DFT results

At the rev-vdW-DF2 level, a two-dimensional structure of HfSSe [P2_1/m, #11] (2-layer) shows a hole mass (harmonic mean over directions) of 0.215 m_e.

At the PBE level, YInAl10N12 [P-1, #2] (remark: doubtful) shows a hole mass (harmonic mean over directions) of 0.868 m_e.

According to PBE, Au_Ag in Pt2AgZn [P4/mmm, #123] (1 out of 8) has a density of states within about 0.4 eV of the Fermi level of 0.378 states/eV per atom.

At the PBE level, RhCo2NiAl4 [P4/mmm, #123] shows a net magnetic moment of 0.1 μB per atom.

According to PBEsol, the (10-10) surface of CsTaTe3 [P6_3/mmc, #194] (slab thickness = 6.9 Å) has a mean distance to the nearest neighbour of 2.979 Å, a distance between the film's outermost nuclei of 4.563 Å and a shortest distance between two atoms of 2.766 Å.

According to PBE+D3(BJ), a two-dimensional structure of CdI2-type HfS2 (1 monolayer) has an electron affinity of 5.1 eV.

According to PBEsol, zinc-blende ScN [F-43m] has a lattice constant a of 4.839 Å.

According to PBEsol, the (100) surface of LaSbTe [P4/nmm, #129] (slab thickness = 4.4 Å) (remark: doubtful: the gap is so narrow that the bands may be crossed or inverted) has a calculated band gap of 0.1 eV.

At the PBEsol level, neutral Mo_S (2-fold site) in MoS3 [Imma, #74] (32-atom host supercell) shows a mean outward shift of the defect site's first shell of neighbours of 0.006 Å and a largest shift of a host atom of 0.817 Å.

At the PBE level, neutral V_N in TaNbCN [P3m1, #156] (36-atom cell, chemical potentials of the pure elements) (remark: doubtful: it includes the strain energy of another functional's geometry) shows a formation energy of 3.3 eV.

At the LDA level, a (0001)-oriented film of Ni (thickness ≈ 12 Å, Au substituted for the outermost Ni) shows a density of states within about 0.2 eV of the Fermi level of 1.446 states/eV per atom, a spin polarisation near the Fermi level of -76.82 % and a largest spin moment on one atom of 0.664 μB.

According to rev-vdW-DF2, the (11-20) surface of BeGeAs2 [R3m, #160] (slab thickness = 5.7 Å) (remark: doubtful: it includes the strain energy of another functional's geometry) has a surface energy of 0.9 J/m².

At the PBEsol level, the (0001) surface of Mn3Sn [P6_3/mmc, #194] (slab thickness = 4.2 Å) shows a work function of 4.5 eV.

At the PET-OMat-S+D3(BJ) (machine-learned potential) level, neutral Sb_i in BiSbTe2 [P3m1, #156] (36-atom cell, chemical potentials of the pure elements) shows a formation energy of 1.7 eV.

At the RPBE level, ordered TlIn0.5Ga0.5Se2 [I-42m, #121] (remark: doubtful: it includes the strain energy of another functional's geometry) shows an energy of mixing from TlInSe2 and TlGaSe2 in the I4/mcm structure of 0.821 meV/atom.

According to PBEsol, the (110) surface of tetragonal WB (slab thickness = 4.4 Å) has a density of states within about 0.4 eV of the Fermi level of 0.439 states/eV per atom.